According to r2SCAN, Mo4 O6 Sn1 (space group P4/mbm) has a calculated density of 7.59 g/cm³, an energy relative to the most stable decomposition products of 4 meV/atom, a cohesive energy of 5.62 eV per atom and an electronic density of states at the Fermi level N(EF) of 0.28 per eV per atom.
According to r2SCAN, Al2 Cu1 O4 (space group I4_1/amd) has a mass loss as O2 in the first decomposition step of 4.4 %.
According to constrained RPA (on PBEsol's bands without spin), KLaVO4 (space group P4/nmm) has a partially screened Coulomb interaction U of the frontier d bands (cRPA) of 3.6 eV, a constrained-RPA Hund's rule coupling in the frontier d manifold of 0.37 eV, a U/W (cRPA, frontier d bands) of 1.76 and an energy needed to transfer an electron from one ion to another, normalized by its orbitals' broadening from hopping of 2.10.
According to r2SCAN, PbCdTeO6 (space group P312) has a net spin moment of 0.00 μ_B/atom.